Computed values

According to scalar-relativistic r2SCAN, the V–Bi pair (neutral atoms, isolated) (lowest electronic state identified) has an ε_HOMO(R = 2.2 Å) of -4.94 eV and an ε_HOMO(R = 2.4 Å) of -4.74 eV.
At the B2GP-PLYP-D3(BJ)//ωB97X-D3(BJ) level, the gas-phase dissociative ionization e⁻ + GaMe2(NH3) → GaMe2 + NH3⁺ + 2 e⁻ (remark: not checked against measurements) shows a thermochemical threshold E_th(0 K) of 10.60 eV.
At the r2SCAN+rVV10 level, a supported Co_3 cluster on SiC(0001) (4H polytype, one terminal H on every top Si site) (lowest-energy configuration found, surface reaction allowed) (remark: it reacts with the surface, and a lower structure may well be missing) shows a minimum Co–Co distance within the cluster of 2.57 Å, a distance to the nearest surface H atom of 1.74 Å, a cluster net charge from Bader analysis of 0.33 e, a net spin magnetisation of the cluster by Hirshfeld partitioning of 3.1 μB and an energy to detach the cluster from the support with its shape held frozen (positive if bound) of 4.99 eV.
At the r2SCAN level, orthorhombic MoB (r2SCAN-relaxed structure, c < a < b) shows a ρ₀λ product along a (constant mean free path approximation) of 9.14 ×10⁻¹⁶ Ω m², a ρλ along the b axis at constant λ of 7.89 ×10⁻¹⁶ Ω m², a (ρ₀λ)_c, constant mean free path of 5.66 ×10⁻¹⁶ Ω m² and a ρ·λ (constant-MFP model, with ρ taken as 3/Tr σ) of 7.27 ×10⁻¹⁶ Ω m².